First-principles data

According to r2SCAN+D3(BJ), CaMgAsCl (R3̄m) (external pressure of 3 GPa) (remark: without LO-TO splitting) has a highest optical phonon frequency at Γ of 314 cm^-1.